Computed values

Calculations on orthorhombic Bi₃Sb (Pmm2) with r2SCAN+rVV10 yield a bismuth 6s occupation number per atom of 1.9, a band center ε_6s − EF of occupied Bi states of -10.94 eV, a bismuth 6p occupation number per atom of 3.1, a band center ε_6p − EF of occupied Bi states of -2.78 eV, an antimony 5s occupation number per atom of 1.8 and a band center ε_5s − EF of occupied Sb states of -9.04 eV.
Calculations on trigonal Cs₃BaSr₂Cl₉ (P-3m1) with r2SCAN+rVV10 yield a cesium 5p occupation number per atom of 6.0, an occupied Cs 5p band centre relative to the VBM of -6.21 eV, a barium 5p occupation number per atom of 6.0, an occupied Ba 5p band centre relative to the VBM of -9.87 eV, a chlorine 3p occupation number per atom of 5.8 and an occupied Cl 3p band centre relative to the VBM of -0.72 eV.
Calculations on orthorhombic YNbNi₂Sn₂ (Pmn2₁) with DFT (r2SCAN) yield an yttrium 4d occupation number per atom of 2.3, an occupied Y 4d band centre relative to the VBM of -1.98 eV, a niobium 4d occupation number per atom of 4.3, an occupied Nb 4d band centre relative to the VBM of -2.08 eV, a nickel 3d occupation number per atom of 8.8 and an occupied Ni 3d band centre relative to the VBM of -1.98 eV.
With DFT (r2SCAN), we obtain for orthorhombic Ba₃Zn₃In₂ (Cmcm) a barium 5p occupation number per atom of 6.0, a band center ε_5p − EF of occupied Ba states of -14.03 eV, a zinc 3d occupation number per atom of 10, a band center ε_3d − EF of occupied Zn states of -7.18 eV, an indium 5s occupation number per atom of 1.7 and a band center ε_5s − EF of occupied In states of -5.16 eV.
Calculations on orthorhombic Ga (Cmcm) with DFT (r2SCAN) yield a gallium 4s occupation number per atom of 1.1, a band center ε_4s − EF of occupied Ga states of -5.74 eV, a gallium 4p occupation number per atom of 1.8 and a band center ε_4p − EF of occupied Ga states of -4.24 eV.
With DFT (r2SCAN), we obtain for LaCuO2 (P63/mmc) a lanthanum 5d occupation number per atom of 1.2, an occupied La 5d band centre relative to the VBM of -3.12 eV, a lanthanum 4f occupation number per atom of 0.2, an occupied La 4f band centre relative to the VBM of -2.06 eV, a copper 3d occupation number per atom of 9.5 and an occupied Cu 3d band centre relative to the VBM of -1.04 eV.
Calculations on monoclinic Tl₃NpSn₂S₆ (C2/m) with r2SCAN+rVV10 yield a tin 5s occupation number per atom of 1.7, a band center ε_5s − EF of occupied Sn states of -5.47 eV, a tin 5p occupation number per atom of 1.7, a sulfur 3p occupation number per atom of 4.5 and a band center ε_3p − EF of occupied S states of -2.89 eV.
With DFT (r2SCAN), we obtain for YbPdSn (P-62m) a tin 5s occupation number per atom of 1.2, a band center ε_5s − EF of occupied Sn states of -7.68 eV, a tin 5p occupation number per atom of 2.7 and a band center ε_5p − EF of occupied Sn states of -2.77 eV.
With r2SCAN+U, we obtain for cubic K₂UTaO₆ (Fm-3m) a tantalum 5d occupation number per atom of 2.3, an occupied Ta 5d band centre relative to the VBM of -4.21 eV, an oxygen 2p occupation number per atom of 4.8 and an occupied O 2p band centre relative to the VBM of -2.78 eV.
With DFT (r2SCAN), we obtain for rhombohedral Cd₄ZnO₅ (R3m) a cadmium 4d occupation number per atom of 9.9, an occupied Cd 4d band centre relative to the VBM of -6.60 eV, a zinc 3d occupation number per atom of 9.9, an occupied Zn 3d band centre relative to the VBM of -4.73 eV, an oxygen 2p occupation number per atom of 5.3 and an occupied O 2p band centre relative to the VBM of -2.17 eV.
With DFT (r2SCAN), we obtain for cubic Zr₃Co₆Ge₂ (Im-3m) a zirconium 4d occupation number per atom of 3.2, a band center ε_4d − EF of occupied Zr states of -2.26 eV, a cobalt 3d occupation number per atom of 7.8, a band center ε_3d − EF of occupied Co states of -2.58 eV, a germanium 4s occupation number per atom of 1.4 and a band center ε_4s − EF of occupied Ge states of -9.82 eV.
Calculations on BiV5O10 (C2/m) with r2SCAN+U yield a bismuth 6s occupation number per atom of 1.9, an occupied Bi 6s band centre relative to the VBM of -10.28 eV, a bismuth 6p occupation number per atom of 1.8, an occupied Bi 6p band centre relative to the VBM of -3.47 eV, a vanadium 3d occupation number per atom of 3.0 and an occupied V 3d band centre relative to the VBM of -3.48 eV.
Calculations on orthorhombic Th₃AgC (Cmcm) with DFT (r2SCAN) yield a carbon 2p occupation number per atom of 3.0 and a band center ε_2p − EF of occupied C states of -2.49 eV.
Calculations on trigonal TlInF₆ (P-31c) with DFT (r2SCAN) yield a thallium 6s occupation number per atom of 0.6, an occupied Tl 6s band centre relative to the VBM of -4.40 eV, a thallium 6p occupation number per atom of 0.5, an occupied Tl 6p band centre relative to the VBM of -2.15 eV, an indium 5s occupation number per atom of 0.4 and an occupied In 5s band centre relative to the VBM of -3.88 eV.
With DFT (r2SCAN), we obtain for tetragonal BaAg₂SnGe (I4mm) a barium 5p occupation number per atom of 6.0, a band center ε_5p − EF of occupied Ba states of -13.50 eV, a silver 4d occupation number per atom of 9.8, a band center ε_4d − EF of occupied Ag states of -4.88 eV, a tin 5s occupation number per atom of 1.6 and a band center ε_5s − EF of occupied Sn states of -7.29 eV.
With DFT (r2SCAN), we obtain for monoclinic Ba₂Ag₂Ga₃ (C2/m) a gallium 4p occupation number per atom of 2.6 and a band center ε_4p − EF of occupied Ga states of -2.41 eV.
Calculations on tetragonal Cs₂CdF₅ (P4/mmm) with DFT (r2SCAN) yield a cesium 5p occupation number per atom of 6.0, a band center ε_5p − EF of occupied Cs states of -5.38 eV, a cadmium 4d occupation number per atom of 9.7, a band center ε_4d − EF of occupied Cd states of -6.12 eV, a fluorine 2p occupation number per atom of 5.7 and a band center ε_2p − EF of occupied F states of -1.87 eV.
Calculations on CaInGa2 (P4/mmm) with DFT (r2SCAN) yield a gallium 4p occupation number per atom of 2.2 and a band center ε_4p − EF of occupied Ga states of -2.62 eV.
With r2SCAN+rVV10, we obtain for Fr2KInSb2 (Ibam) a potassium 3p occupation number per atom of 6.0, an occupied K 3p band centre relative to the VBM of -14.66 eV, an indium 5s occupation number per atom of 1.2, an occupied In 5s band centre relative to the VBM of -5.18 eV, an indium 5p occupation number per atom of 1.9 and an antimony 5s occupation number per atom of 1.7.
Calculations on tetragonal NbBO₄ (I4₁/amd) with DFT (r2SCAN) yield a niobium 4d occupation number per atom of 2.5, an occupied Nb 4d band centre relative to the VBM of -4.33 eV, a boron 2p occupation number per atom of 0.9, an occupied B 2p band centre relative to the VBM of -5.51 eV, an oxygen 2p occupation number per atom of 4.9 and an occupied O 2p band centre relative to the VBM of -3.21 eV.
Calculations on tetragonal Zr₅Te₄ (I4/m) with DFT (r2SCAN) yield a zirconium 4d occupation number per atom of 3.3, a band center ε_4d − EF of occupied Zr states of -1.86 eV, a tellurium 5s occupation number per atom of 1.7, a band center ε_5s − EF of occupied Te states of -12.22 eV, a tellurium 5p occupation number per atom of 4.3 and a band center ε_5p − EF of occupied Te states of -3.97 eV.
With DFT (r2SCAN), we obtain for tetragonal Sc₄TiAl₅ (P4/mmm) a scandium 3d occupation number per atom of 2.0, a band center ε_3d − EF of occupied Sc states of -1.94 eV, a titanium 3d occupation number per atom of 3.0, a band center ε_3d − EF of occupied Ti states of -1.63 eV, an aluminum 3p occupation number per atom of 2.4 and a band center ε_3p − EF of occupied Al states of -2.86 eV.
With DFT (r2SCAN), we obtain for rhombohedral Ti₂Pd₃Au₃ (R32) a titanium 3d occupation number per atom of 2.8, a band center ε_3d − EF of occupied Ti states of -2.01 eV, a palladium 4d occupation number per atom of 9.3, a band center ε_4d − EF of occupied Pd states of -2.87 eV, a gold 5d occupation number per atom of 9.6 and a band center ε_5d − EF of occupied Au states of -4.85 eV.
Calculations on Ag2Au8Ga (C2/m) with DFT (r2SCAN) yield a silver 4d occupation number per atom of 9.9, a band center ε_4d − EF of occupied Ag states of -4.54 eV, a gold 5d occupation number per atom of 9.7, a band center ε_5d − EF of occupied Au states of -4.42 eV, a gallium 4s occupation number per atom of 1.5 and a band center ε_4s − EF of occupied Ga states of -6.30 eV.
With r2SCAN+rVV10, we obtain for triclinic C₆H₂₆N₄O₁₀S₂ (P-1) a carbon 2p occupation number per atom of 2.9, an occupied C 2p band centre relative to the VBM of -4.89 eV, a hydrogen 1s occupation number per atom of 0.6, an occupied H 1s band centre relative to the VBM of -5.74 eV, an oxygen 2p occupation number per atom of 4.9 and an occupied O 2p band centre relative to the VBM of -2.49 eV.
Calculations on rhombohedral Mg₄Ni₅Sb₄ (R3m) with DFT (r2SCAN) yield a nickel 3d occupation number per atom of 9.1, a band center ε_3d − EF of occupied Ni states of -1.86 eV, an antimony 5s occupation number per atom of 1.7, a band center ε_5s − EF of occupied Sb states of -10.16 eV, an antimony 5p occupation number per atom of 4.2 and a band center ε_5p − EF of occupied Sb states of -3.81 eV.
With r2SCAN+rVV10, we obtain for trigonal RbGaAl₂I₈ (P-3) an iodine 5p occupation number per atom of 5.3 and an occupied I 5p band centre relative to the VBM of -1.98 eV.
With DFT (r2SCAN), we obtain for rhombohedral BaPd₂Ge (R-3m) a germanium 4p occupation number per atom of 3.2 and a band center ε_4p − EF of occupied Ge states of -3.00 eV.
With DFT (r2SCAN), we obtain for trigonal In₇Sn₂ (P-31m) an indium 5s occupation number per atom of 1.3, a band center ε_5s − EF of occupied In states of -4.45 eV, an indium 5p occupation number per atom of 1.7, a band center ε_5p − EF of occupied In states of -3.78 eV, a tin 5s occupation number per atom of 1.6 and a band center ε_5s − EF of occupied Sn states of -6.47 eV.
Calculations on triclinic Lu₂Co(SO₄)₂(TeO₃)₂ (P-1) with r2SCAN+U yield a lutetium 5d occupation number per atom of 1.1, an occupied Lu 5d band centre relative to the VBM of -4.29 eV, a lutetium 4f occupation number per atom of 14, an occupied Lu 4f band centre relative to the VBM of -2.60 eV, a cobalt 3d occupation number per atom of 7.2 and an occupied Co 3d band centre relative to the VBM of -2.29 eV.
Calculations on orthorhombic Mg₃Au₂Zn₉ (Immm) with DFT (r2SCAN) yield a gold 5d occupation number per atom of 9.8, a band center ε_5d − EF of occupied Au states of -5.31 eV, a zinc 3d occupation number per atom of 10 and a band center ε_3d − EF of occupied Zn states of -7.83 eV.
Calculations on monoclinic KGdBeF₆ (P2₁/m) with DFT (r2SCAN) yield a potassium 3p occupation number per atom of 6.0, an occupied K 3p band centre relative to the VBM of -9.48 eV, a gadolinium 5d occupation number per atom of 0.9, an occupied Gd 5d band centre relative to the VBM of -2.33 eV, a gadolinium 4f occupation number per atom of 7.0 and an occupied Gd 4f band centre relative to the VBM of -0.52 eV.